First-principles data

Calculations on ZnThF6 in R-3m with DFT (r2SCAN) yield a formation energy of -3.58 eV/atom. With r2SCANh, of the electrons alone, at long wavelengths, we obtain for orthorhombic neodymium orthotantalate in Cmc21 a birefringence of 0.051 and a refractive index of 2.098. With r2SCAN, from the optical spectrum, we obtain for rhombohedral Ta2Hf2CN3 in R-3m a plasma energy of the free electrons of 6.66 eV. Calculations on orthorhombic Zn2Ag6Si in Imm2 with r2SCAN, quasi-harmonic to first order yield a mean linear thermal expansion at 300 K by r2SCAN of 21.2 10⁻⁶/K, a mean Grüneisen parameter at 300 K by r2SCAN of 2.52 and a thermal pressure coefficient at 300 K by r2SCAN of 6.26 MPa/K. Calculations on orthorhombic Ni2SrGe(001) in Pmmn (no spin) with DFT (r2SCAN) yield a work function of 2.04 eV. Calculations on zinc orthosilicate-II (temperature: 300) with DFT (r2SCAN) yield a lattice thermal conductivity in its best direction at 300 K by the Boltzmann equation in r2SCAN of 10.93 W/(m K), a mean lattice thermal conductivity with one isotope of each element at 300 K by the Boltzmann equation in r2SCAN of 10.71 W/(m K), a share of the heat-carrying phonons' scattering that is by four-phonon collisions at 300 K by the Boltzmann equation in r2SCAN of 6.8 %, a free path beyond which half of the heat is carried at 300 K by the Boltzmann equation in r2SCAN of 80.2 nm, a lattice thermal conductivity along a at 300 K by the Boltzmann equation in r2SCAN of 10.22 W/(m K) and a lattice thermal conductivity along b at 300 K by the Boltzmann equation in r2SCAN of 10.22 W/(m K). With DFT (r2SCAN), we obtain for BaPd2Al2 in I4/mmm a mean ε2 of the transitions between bands from 800 to 2500 nm of 26.2, a mean absorption of a small sphere in water from 700 to 1350 nm of 4.7 μm² per μm³ and a mean absorption of a small sphere in water from 400 to 700 nm of 40.3 μm² per μm³. With Boltzmann equation in r2SCAN+rVV10, we obtain for ZnBeS2 in I-42d (temperature: 300) a mean lattice thermal conductivity at 300 K by the Boltzmann equation in r2SCAN of 22.38 W/(m K), a lattice thermal conductivity in r2SCAN with dispersion forces at 300 K in the worst direction of 22 W/(m K), a ratio of the best direction's lattice thermal conductivity to the worst's at 300 K by the Boltzmann equation in r2SCAN of 1.02, a mean width of the phonons, as a share of their frequency, at 300 K by the Boltzmann equation in r2SCAN of 0.60 % and a share of the lattice thermal conductivity that is tunnelling between modes at 300 K by the Boltzmann equation in r2SCAN of 0.56 %. Calculations on cubic Hf4CN3 in Pm-3m with DFT (r2SCAN) yield a density of 13.53 g/cm³, an energy above competing phases of 12 meV/atom, a cohesive energy of 7.72 eV/atom and a states at Fermi level of 0.26 per eV per atom. With r2SCAN+rVV10, we obtain for rhombohedral BAsO3 in R3 a magnetic moment of 0.00 μB/atom. With Boltzmann equation in the hybrid HSE06, we obtain for CuMg5O6 in C2/m (temperature: 300) (remark: without scattering by spins) a mean lattice thermal conductivity in HSE06 at 300 K of 20.3 W/(m K), a lattice thermal conductivity in its worst direction at 300 K by the Boltzmann equation in HSE06 of 9.98 W/(m K) and a ratio of the best direction's lattice thermal conductivity to the worst's at 300 K by the Boltzmann equation in HSE06 of 2.88. With DFT (r2SCAN), we obtain for tetragonal Be2ZnAg6Si3Se12 in I-4 a density of 5.32 g/cm³, an energy above competing phases of 13 meV/atom and a cohesive energy of 3.42 eV/atom. Calculations on rhombohedral Zr5Sc4 in R-3m with DFT (r2SCAN) yield a calculated band gap of 0.00 eV. Calculations on tetragonal Al2MgSc in P4/mmm with DFT (r2SCAN) yield a volume of 18.6 Å³/atom. Calculations on the (112) surface of MnCo5Ge2 in P4/mmm with DFT (r2SCAN) yield a work function of 4.61 eV. Calculations on rhombohedral lanthanum metaborate(11-20) in R3 with DFT (r2SCAN) yield a surface energy of 1.11 J/m2.